Simulation summary

compound & case & method & remark & result \\
\hline
a-Al2O3 slab with 7.2 surface OH per nm² & reaction O-H* + MoO2Cl2 → O-MoO2Cl* + HCl at a full inhibitor layer of acetylacetone (enol) (bound by Hacac + OH* → C5H7O2* + H2O; 3.6 per nm²), less one molecule per cell,, 10 Pa gas pressure, 1.11 nm² cell & transition-state theory on optB88-vdW//r2SCAN+rVV10 & not checked against measurements; from a constrained structure, not a true saddle; one patch of a glass that a learned potential made; the slab has a lower form; the top may be a constrained point on the way into the layer; with estimated vibrations & Arrhenius parameter Ea for the rate constant from the adsorbed state at 400 °C 0.21 eV \\
bare W(110) surface & tetrakis(dimethylamido)hafnium adsorbed on a full inhibitor layer of dichlorodimethylsilane (bound by SiMe2Cl2 → SiC2H6* + 2 Cl*; 2.0 per nm²), lateral cell area: 1.48 nm² & rev-vdW-DF2//r2SCAN+rVV10 & not checked against measurements; the inhibitors move aside, over an unknown barrier & molecular E_ads, negative for exothermic adsorption -0.64 eV \\
bare Cu(111) surface & reaction TiBr4 → TiBr3* + Br* at a full inhibitor layer of aniline (bound by aniline → C6H6N* + ½ H2; 5.4 per nm²), lateral cell area: 1.48 nm² & optB88-vdW//r2SCAN+rVV10 & not checked against measurements; a surface atom is drawn up, over an unknown barrier; includes a rearrangement of the surface; the inhibitors move aside, over an unknown barrier & ΔEr for forming the adsorbed products from the non-interacting reactants -0.01 eV \\
pristine TiN(100) & H2 adsorbed on a full inhibitor layer of CF3COOH (bound by CF3COOH → C2O2F3* + ½ H2; 5.6 per nm²), 10 Pa gas pressure, 1.78 nm² cell & transition-state theory on optB88-vdW//r2SCAN+rVV10 & r2SCAN+rVV10 missed its lab check on layers' densities and losses & log10 θ_mol,eq (fractional, non-reactive) at 250 °C -6.2 \\